Computed values

Mg₂CdF₆ in P-31m, trigonal; DFT-PBEsol; net moment: 0.0 μB/atom
MgScReN₄ in Cmcm, orthorhombic; DFT (r2SCAN); net moment: 0.0 μB/atom
Ba5V3O12Cl in P63/m; r2SCAN+U; net moment: 0.0 μB/atom
NiTe₃ in P-3m1, trigonal; r2SCAN+rVV10; net moment: 0.0 μB/atom
Mn₇O₈ in Fm-3m, cubic; r2SCAN+U (remark: the magnetic order is undecided); net moment: 0.2 μB/atom
chalcopyrite ZnGeP₂ in I-42d, tetragonal; r2SCAN+rVV10; net moment: 0.0 μB/atom
IrIn₃₁Sb₃₂ in C2, monoclinic; r2SCAN+rVV10; net moment: 0.0 μB/atom
TaVMo₄ in Cmmm, orthorhombic; DFT (r2SCAN); net moment: 0.0 μB/atom
Rb7Mo3O13 in P-1; r2SCAN+U (remark: the magnetic order is undecided); net moment: 0.0 μB/atom
Al₃AsP₂ in Cmc2₁, orthorhombic; r2SCAN+rVV10; net moment: 0.0 μB/atom
KTl₃In₄Te₈ in P422, tetragonal; r2SCAN+rVV10; net moment: 0.0 μB/atom
Ho₃Tl₄ in R-3, rhombohedral; DFT (r2SCAN) (remark: 4f moments left out); net moment: 0.0 μB/atom
Zn₂Ta₃O₅N₃ in Cmc2₁, orthorhombic; DFT-PBEsol; net moment: 0.0 μB/atom
TbNi₂Si₃ in I4/mmm, tetragonal; DFT (r2SCAN) (remark: 4f moments left out; the magnetic order is undecided); net moment: 0.1 μB/atom
Y₂NiSb₂ in P-4m2, tetragonal; DFT (r2SCAN); net moment: 0.0 μB/atom
Zr₁₅WN₁₆ in Im-3m, cubic; DFT (r2SCAN); net moment: 0.0 μB/atom
Ca₂As in I4/mmm, tetragonal; r2SCAN+rVV10; net moment: 0.0 μB/atom
Ba2Y2Ni4Ir3 in C2/m; DFT (r2SCAN); net moment: 0.0 μB/atom
RbNa2 in P6/mmm; DFT (r2SCAN); net moment: 0.0 μB/atom
AgSbSe₂ in P4/mmm, tetragonal; r2SCAN+rVV10; net moment: 0.0 μB/atom
ZnAl₂SiN₄ in I-42m, tetragonal; DFT (r2SCAN); net moment: 0.0 μB/atom
BaMgC in P4/nmm, tetragonal; DFT (r2SCAN) (remark: the magnetic order is undecided); net moment: 0.2 μB/atom
Sr₂CaB₂N₄ in R-3m, rhombohedral; DFT (r2SCAN); net moment: 0.0 μB/atom
YBiW₂O₉ in C2/c, monoclinic; DFT (r2SCAN); net moment: 0.0 μB/atom
Co₃GeAs₂ in Pnma, orthorhombic; DFT (r2SCAN); net moment: 0.0 μB/atom
K₄(S₄)(SH)₂ in P1, triclinic; r2SCAN+rVV10; net moment: 0.0 μB/atom
NdYMg₆ in P-43m, cubic; BEEF-vdW (remark: 4f moments left out); net moment: 0.0 μB/atom
CsIrGa4Sb2 in P4/mmm; DFT (r2SCAN); net moment: 0.0 μB/atom
Zn₄Po₃Se in I-42m, tetragonal; DFT (r2SCAN); net moment: 0.0 μB/atom
CuZnAlS₃ in C222₁, orthorhombic; DFT (r2SCAN); net moment: 0.0 μB/atom
Mg7Ti10N18 in C2; DFT (r2SCAN); net moment: 0.0 μB/atom
BaRuO4 in I41/amd; DFT (r2SCAN); net moment: 0.0 μB/atom